interstitial H in amorphous InGaZnO4 of low density (5.24 g/cm³) by HISS (remark: a learned potential made the glass; the activation energy is too high, to judge by measurements) => standard deviation over samples of the long-range migration barrier from the deepest site, charge +1 0.20 eV